Dy3Ni13B2 in P6/mmm, no. 191
functional: DFT-r2SCAN
rms vibrational amplitude of dysprosium in the c direction at 298 K: 0.079 angstrom
√⟨u_⊥c²⟩ of Dy at 298 K: 0.075 angstrom
rms vibrational amplitude of nickel in the c direction at 298 K: 0.068 angstrom
√⟨u_⊥c²⟩ of Ni at 298 K: 0.076 angstrom
rms vibrational amplitude of boron in the c direction at 298 K: 0.069 angstrom
√⟨u_⊥c²⟩ of B at 298 K: 0.078 angstrom